Calculated properties

Compound & Symmetry & System & Method & Calculated E$_g$ [eV] \\
\hline
Mg6TiO8 & Fm-3m & -0.75% uniaxial strain along [001] & DFT (PBEsol) & 3.61 \\
PdCu$_7$ & Fm$\bar{3}$m, cubic & - & HISS & 0.00 \\